Formula  System  Theory  Remark  Result
H-transfer step from adsorbed CH₂CHCHCH₂ to the Ru(101̄1) surface, CH₂CHCHCH₂* → CH₂CHCHCH* + H*  -  harmonic transition-state theory on r2SCAN+rVV10//rev-vdW-DF2  the same calculation in rev-vdW-DF2 missed its lab check on barriers  log10(k1/s⁻¹), forward step, T = 200 °C 10.9; log10(k1/s⁻¹), forward step, T = 300 °C 11.3; log10(k1/s⁻¹), forward step, T = 400 °C 11.6; common logarithm of the rate constant of the back reaction in s⁻¹ per site, at 300 °C and unit coverages 6.9; log₁₀ of the surface reaction probability per collision from the gas phase at 300 °C 0.0
reaction Mo((CH3)3CN)Cl* → MoCl* + (CH3)3CN* on Mo(110)  -  harmonic transition-state theory on optB88-vdW//rev-vdW-DF2  the same calculation in rev-vdW-DF2 missed its lab check on barriers; the saddle is mainly another motion than the bond's breaking  log10(k1/s⁻¹), forward step, T = 200 °C 6.0; log10(k1/s⁻¹), forward step, T = 300 °C 7.1; log10(k1/s⁻¹), forward step, T = 400 °C 7.9; common logarithm of the rate constant of the back reaction in s⁻¹ per site, at 300 °C and unit coverages 5.7
H–P bond scission of PH* to H* + P* over Rh(111)  -  harmonic transition-state theory on optB88-vdW//rev-vdW-DF2  the same calculation in rev-vdW-DF2 missed its lab check on barriers; the saddle is mainly another motion than the bond's breaking  log10(k1/s⁻¹), forward step, T = 200 °C 10.1; log10(k1/s⁻¹), forward step, T = 300 °C 10.6; log10(k1/s⁻¹), forward step, T = 400 °C 11.0; common logarithm of the rate constant of the back reaction in s⁻¹ per site, at 300 °C and unit coverages 5.4
reaction cyclo[C(CH3)CH2CH2CHCH]* → MeCpH* + H* on Ir(111)  MeCpH: 1-methylcyclopentadiene  harmonic transition-state theory on optB88-vdW//rev-vdW-DF2  the same calculation in rev-vdW-DF2 missed its lab check on barriers  log10(k1/s⁻¹), forward step, T = 200 °C 9.5; log10(k1/s⁻¹), forward step, T = 300 °C 10.1; log10(k1/s⁻¹), forward step, T = 400 °C 10.5; common logarithm of the rate constant of the back reaction in s⁻¹ per site, at 300 °C and unit coverages 5.3